bare (0001)-oriented ruthenium surface, Br atom (bonded to Si, and to Ru of the surface; one of 3 alike) of intact adsorbed SiBr4, coverage 0.99 per nm² by r2SCAN on r2SCAN+rVV10 geometries (remark: at best metastable, as a reacted form is lower) -> Bader charge of Br (ground state) -0.56 e, Bader charge of Br (with the core hole, counting its charge) -0.06 e, adsorbate's gain of Bader electrons with the core hole (which overstates the charge transfer) 0.80
WC in P-6m2, Br migration by the interstitial mechanism, at rest Br takes a site of C and pushes that atom out, at the highest saddle for diffusion within the (001) plane, Br next to 3 C and 6 W, host C displaced off the lattice sites by r2SCAN -> Bader charge of Br -0.66 e, Bader volume of Br 13.2 Å³
clean CoSi2(111) surface with Si–Co–Si trilayer termination, Br atom (in Br3Ti; bonded to Ti) of reacted TiBr4 (split into Br3Ti (on Co and Si) and Br (on Co and Si)), coverage 0.91 per nm² by r2SCAN on r2SCAN+rVV10 geometries (remark: other products may be lower) -> Bader charge of Br (ground state) -0.52 e, Bader charge of Br (with the core hole, counting its charge) 0.03 e, adsorbate's gain of Bader electrons with the core hole (which overstates the charge transfer) 0.72